DFT results

Within r2SCAN+rVV10, ordered Ta$_{1.5}$Nb$_{0.5}$VC$_3$ in P3m1 is found to have a DOS within ~0.4 eV of E$_F$ of 0.386 states/eV per atom. Within GGA-PBEsol, ordered Al$_{0.75}$Ga$_{0.25}$Te$_{0.25}$Se$_{0.25}$S$_{0.5}$ in Pm is found to have a ΔH$_f$ of -0.56 eV/atom.